| crystal | symmetry | case | method | remark | work function [eV] |
|---|---|---|---|---|---|
| BiAlSe | - | Te on the Bi site in a sheet, substituted fraction x = 1/12 | GGA-PBEsol | - | 3.61 |
| Co2Fe6N | - | thin (101)-oriented layer, slab thickness of about 8 Å, indexed in the ordered cell, Co atoms nearest the surface replaced with Cu | r²SCAN | - | 4.65 |
| SnInRh2(100) surface | I4/mmm, No. 139 | film thickness 6.5 Å | WC | - | 4.39 |
| RuCoSrGe2(100) surface | I-4m2, No. 119 | film thickness 6.2 Å | HSE06 | - | 3.89 |
| Zn5Ag2Rh(100) surface | I4/mmm, No. 139 | film thickness 3.9 Å | r²SCAN | - | 4.05 |
| ZrPdAs2 | - | thin (100)-oriented layer, thickness ≈ 8 Å, indices referred to the ordered cell | WC | - | 4.46 |
| Al3ZnY4(110) surface | P4/mmm, No. 123 | film thickness 7.5 Å | r²SCAN | - | 3.67 |
| Al6Ag(001) surface | I4/mmm, No. 139 | film thickness 13.7 Å | r2SCAN+D4 | - | 4.42 |
| B2 CuBe(110) surface | - | film thickness 20.7 Å | HSE06 | - | 5.14 |
| CrIr5 | Amm2 | (110) surface, 4.6 Å film | GGA-PBEsol | doubtful | 5.26 |
| ScHf3Pt2 | - | (110) film, about 8 Å thick (on the ordered crystal's own axes), with Li for the outermost Sc | GGA-PBEsol | - | 3.51 |
| Al3CuRh2(110) surface | P4/mmm, No. 123 | film thickness 8.3 Å | GGA-PBEsol | - | 4.80 |
| Bi5Ga2Ba5(110) surface | C2/m, No. 12 | film thickness 9.0 Å | GGA-PBEsol | - | 2.88 |
| Cu2Ir3(10-11) surface | R-3m, No. 166 | film thickness 9.2 Å | HSE06 | - | 5.06 |
| Ga3ZnY4(010) surface | Imm2, No. 44 | film thickness 10.7 Å | r²SCAN | - | 3.39 |
| O′3-type Na3SbCo2O6(010) surface | - | film thickness 13.6 Å | BLYP | - | 3.05 |